Simulation summary

When triclinic As4TeSe5 [P-1] is calculated with DFT-HSE06, the computed direct gap Eg^dir is 1.90 eV and the computed E_gap with SO coupling is 1.78 eV. In the lab, As2Se2.5Te0.5 (alloy, amorphous) shows an optical gap of 1.13 eV (298 K, photon energy where absorption coefficient is about 8 cm-1, optical transmission).
We ran DFT-PBE on Rb3PdH3 [P4/mmm] and found that its E_form is -0.17 eV atom⁻¹.
When AgZnVO4 [Pc] is calculated with DFT-r2SCAN, the shear modulus μ is 13.3 GPa.
When LuNi5P3 [Cmcm] is calculated with DFT-r2SCAN, the D_calc is 8.16 g/cm^3, the energy above the convex hull of competing phases is 54 meV atom⁻¹, the cohesive energy Ec is 4.97 eV atom⁻¹ and the electronic density of states at the Fermi level N(EF) is 0.46 per eV per atom.
When hexagonal BeWN2 [P6_3mc] is calculated with DFT-r2SCAN, the computed energy band gap is 1.37 eV.
When monoclinic La2IrSi2 [Cc] is calculated with DFT-PBE, the net spin moment is 0.00 μB/atom.
We ran r²SCAN+U on triclinic Ni9O10 [P-1] and found that its D_calc is 6.39 g/cm^3 and its energy above the convex hull of competing phases is 39 meV atom⁻¹.
When rhombohedral Co4Se3S5 [R3] (transition: Curie) is calculated with PBE force theorem, Monte Carlo, the TC (magnetic force theorem) is 293 K.